First-principles data

formula  system  theory  remark  ⁶¹Ni principal hyperfine coupling constant of smallest magnitude [MHz]  nickel-61 hyperfine interaction tensor eigenvalue of second-largest magnitude [MHz]  largest-magnitude principal value of the ⁶¹Ni hyperfine tensor [MHz]  ⁶¹Ni core-polarisation contact hyperfine term [MHz]
A-type lanthanum(III) oxide  Ni$_{\mathrm{La}}$, charge 0, spin 3/2, about C3v symmetry, nucleus: Ni with 4 O at 1.86 to 1.94 Å, part of the defect and with the most spin  hybrid DFT (HSE06)  transition-metal guests' couplings missed their lab check; much of the isotropic part may be the PAW potential's error; the orbital term is left out, and may be large  35.5  35.5  98.6  65.3